rev-vdW-DF2 run on clean Al(111), ordered monolayer of the phosphonic acid C8H19O3P (R-PO(OH)2 → RPO3H* + ½ H2, R = octyl), surface density 4.15 molecules per nm², 2 in each cell (remark: not checked against measurements; a thicker slab binds a little more weakly) finished: reaction energy per molecule (from the uncoated surface and the gas, negative if favourable) = -3.06 eV, reaction energy per area (from the uncoated surface and the gas, negative if favourable) = -12.7 eV/nm²